Calculations on orthorhombic LaFeAl4 [Pmma] with r2SCAN meta-GGA yield a K0 of 80 GPa.

Calculations on orthorhombic K2Zn3Se4 [Ibam] with r2SCAN meta-GGA yield a computed Kane energy EP of the lowest direct interband transition of 6.24 eV.

With r2SCAN+rVV10, we obtain for the (100) surface of Cu2CdSnSeS3 [Cm] (remark: may be polar) a surface energy γ of 0.6 J/m2.

Calculations on SrCu2 [P6/mmm] (spin-orbit: if heavy) with phonons alone in r2SCAN, at 300 K yield a phonon contribution to the electrical resistivity at 300 K at the r2SCAN level, with any spin-orbit coupling (SOC) correction included of 7.71 μΩ cm and a r2SCAN electron mean free path at 300 K, including any spin-orbit correction of 19.6 nm.

Calculations on rhombohedral CuTaO3 [R-3c] (temperature: 300) with r2SCAN meta-GGA yield a lattice contribution to the c-axis thermal conductivity at 300 K from Boltzmann transport theory at the r2SCAN level of 4.72 W/m·K.

With the bands' velocities (r2SCAN, with PBEsol's spin-orbit correction), we obtain for hexagonal Zr10In3Sb3 [P-62m] a r2SCAN plasma frequency of 2.23 eV.

With HSEsol, we obtain for monoclinic Cs3Er5P6S24 [Cc] a formation energy per atom of -1.2 eV per atom.

With r2SCAN meta-GGA, we obtain for orthorhombic LaAgSi2 [Cmcm] a mass per unit volume of 6.13 g/cm^3, a formation energy with respect to competing phases of -4 meV atom⁻¹ and an electronic density of states at the Fermi level N(EF) of 0.26 per eV per atom.